Compound	Space group	System	Functional	Remark	Result
PbHg2Zn2S5	Imm2	-	DFT-r2SCAN	-	CBM effective mass 0.48 m0
Zr₂NO	R3̄m	-	SevenNet-0 (machine-learned potential)	-	bulk modulus B 202 GPa
MnBi₂Te₄	-	nanosheet, -0.8% equibiaxial in-plane strain	DFT-HSE06	doubtful: the step to a band edge, which was taken from another method's bands, may not hold here	ionization energy 5.17 eV
Sc₃Co₂PtSn₃	P6̄2m	-	DFT-PBE	-	formation enthalpy -0.62 eV/atom